Computed values

* wurtzite GaN [P63mc], Hg on Ga's site, charge +1, spin 1, about Cs symmetry, nucleus: Hg with 4 N at 2.12 to 2.29 Å, part of the defect, 2.28 Å from the atom with the most spin: HSE (remark: the isotropic part lacks core polarization) A_iso(¹⁹⁹Hg) -1572 MHz, anisotropic ¹⁹⁹Hg hyperfine constant b (A∥ = a + 2b) -40.0 MHz
* germanium-I, mercury at a substitutional site (Hg_Ge), at the measured lattice, charge -1, spin 1/2, about Cs symmetry, nucleus: Hg with 4 Ge at 2.50 to 2.59 Å, part of the defect, 2.59 Å from the atom with the most spin: DD-PBE0 on HSE06 geometries (remark: probably depends on the cell's size; sensitive to the k-mesh; the isotropic part lacks core polarization) A_iso(¹⁹⁹Hg) -166 MHz, anisotropic ¹⁹⁹Hg hyperfine constant b (A∥ = a + 2b) 92.7 MHz
* MgO [Fm-3m], Hg on Mg's site, charge +2, spin 1, about Oh symmetry, nucleus: Hg with 6 O at 2.15 to 2.16 Å, part of the defect and with the most spin: DD-PBE0 on HSE06 geometries (remark: the isotropic part lacks core polarization) A_iso(¹⁹⁹Hg) -1944 MHz, anisotropic ¹⁹⁹Hg hyperfine constant b (A∥ = a + 2b) 0.00 MHz
* 4H-silicon carbide, mercury atom occupying a silicon lattice site (Hg_Si), 4H polytype, charge +1, spin 3/2, on the hexagonal site of Si, about C3v symmetry, nucleus: Hg with 4 C at 2.18 to 2.19 Å, part of the defect, 2.18 Å from the atom with the most spin: DD-PBE0 on HSE06 geometries (remark: the isotropic part lacks core polarization) A_iso(¹⁹⁹Hg) -893 MHz, anisotropic ¹⁹⁹Hg hyperfine constant b (A∥ = a + 2b) 0.62 MHz